Simulation summary

Cs3Sb2I6Br3 (P-3m1, trigonal) by r2SCAN+rVV10 -> mean Bader charge (Cs) 0.86 e, mean Bader charge (Sb) 1.16 e, mean Bader charge (I) -0.49 e, mean Bader charge (Br) -0.65 e